When an unsupported 0.69-nm-thick nanosheet with (100) faces, made of niobium arsenide (NbAs) (space group I4_1md) (4 atomic layers, with 2.4 H atoms/nm² adsorbed in an ordered layer on the top face) is calculated with DFT (r2SCAN) (remark: a slightly lower magnetic state may exist), the density of states at the Fermi level (per atom of the conductor) is 0.620 states/(eV atom).
We ran RPBE on rescaled r2SCAN geometries on a suspended 0.95 nm diameter [100]-oriented nanowire of AlPt (space group P2_13) (24 atoms per repeat, as Al12Pt12) and found that its density of states at the Fermi level is 0.511 states/(eV atom).